DFT results

reaction NH2* + O* → NH* + OH* on Si-terminated C54-TiSi2(111) by r2SCAN+rVV10//rev-vdW-DF2 (remark: the same calculation in rev-vdW-DF2 missed its lab check; the surface itself rearranges) -> activation barrier from reactants adsorbed at infinite separation 0.99 eV
gas-phase reaction B(CH2Ph)Cl2 → BCl2 + CH2Ph by a collision-limit estimate on PBE0-D3(BJ) (remark: not checked against measurements) -> log10 of an upper bound on the high-pressure rate constant in s⁻¹ at 200 °C -21.3, log10 of an upper bound on the high-pressure rate constant in s⁻¹ at 300 °C -14.1, log10 of an upper bound on the high-pressure rate constant in s⁻¹ at 400 °C -9.1